Computed values

a free-standing (-111) film of 6 cation layers cut from monoclinic (P21/c) ZrO2, with 2 H2O taken up on each face, doped with 1 Si for Zr per 44 Å² cell, dopants in the outermost cation layer
functional: r²SCAN+rVV10
remark: not checked against measurements; includes a lasting rearrangement of the host; sensitive to the arrangement of H
change in vacuum-level offset upon doping (face nearer the dopants minus far face): 0.76 eV

unsupported (111) nanosheet comprising 6 cationic layers of orthorhombic Pca21-ZrO2, polar axis c, with 1 × (OH⁻ added on the positive face and H⁺ added on the negative face), doped with 1 La for Zr and 1 interstitial H per 46 Å² cell, dopants in the outermost cation layer at the polarization's positive face
functional: LDA on r²SCAN+rVV10 geometries
remark: not checked against measurements; sensitive to the arrangement of H
ΔE_vac(doped) − ΔE_vac(undoped) with ΔE_vac taken as positive minus negative polar face: -0.64 eV

M-phase (P21/c) HfO2 (-111) film with 6 layers of metal ions and vacuum on both sides, with 2 H2O taken up on each face, doped with 2 N for O and 1 O vacancy per 44 Å² cell, dopants in the outermost cation layer
functional: r²SCAN+rVV10
remark: not checked against measurements; sensitive to the arrangement of H
change in vacuum-level offset upon doping (face nearer the dopants minus far face): -0.78 eV

a free-standing (0001) film of 7 cation layers cut from wurtzite (P63mc) ZnO, 2×2 cell, with 2 × (OH⁻ added on the positive face and H⁺ added on the negative face), doped with 1 Be for Zn per 36 Å² cell, dopants in the middle layers
functional: r²SCAN+rVV10
remark: not checked against measurements; sensitive to the arrangement of H; its sign can depend on which middle layer the dopants took
ΔE_vac(doped) − ΔE_vac(undoped) with ΔE_vac taken as positive minus negative polar face: 0.20 eV

unsupported (111) nanosheet comprising 6 cationic layers of orthorhombic Pca21-ZrO2, polarization along c, 1 OH⁻ added on the face P points toward and 1 H⁺ on the face it points away from, 2 Al replacing Zr with 1 O vacancy per 46 Å² cell, dopants in the first cation layer of the face P points toward
functional: r²SCAN+rVV10
remark: not checked against measurements; includes a lasting rearrangement of the host; sensitive to the arrangement of H
ΔE_vac(doped) − ΔE_vac(undoped) with ΔE_vac taken as positive minus negative polar face: 0.77 eV

a free-standing (-111) film of 6 cation layers cut from monoclinic (P21/c) HfO2, with 2 H2O taken up on each face, doped with 2 La for Hf and 1 O vacancy per 44 Å² cell, dopants in the second cation layer
functional: r²SCAN on r²SCAN+rVV10 geometries
remark: not checked against measurements; sensitive to the arrangement of H
change in vacuum-level offset upon doping (face nearer the dopants minus far face): -0.34 eV

a free-standing (101) film of 6 cation layers cut from tetragonal (P42/nmc) ZrO2, indexed on a 3.6 × 3.6 × 5.2 Å cell, with 2 H2O taken up on each face, doped with 2 Gd for Zr and 1 O vacancy per 45 Å² cell, dopants in the second cation layer
functional: r²SCAN on r²SCAN+rVV10 geometries
remark: not checked against measurements; includes a lasting rearrangement of the host; sensitive to the arrangement of H
change in vacuum-level offset upon doping (face nearer the dopants minus far face): -0.76 eV

a free-standing (111) film of 6 cation layers cut from polar orthorhombic (Pca21) Hf0.5Zr0.5O2, polar axis c, Hf and Zr in alternate planes, with 1 × (OH⁻ added on the positive face and H⁺ added on the negative face), doped with 1 Ti for Hf per 45 Å² cell, dopants in the middle layers
functional: r²SCAN on r²SCAN+rVV10 geometries
remark: not checked against measurements; sensitive to the arrangement of H; its sign can depend on which middle layer the dopants took
ΔE_vac(doped) − ΔE_vac(undoped) with ΔE_vac taken as positive minus negative polar face: -0.06 eV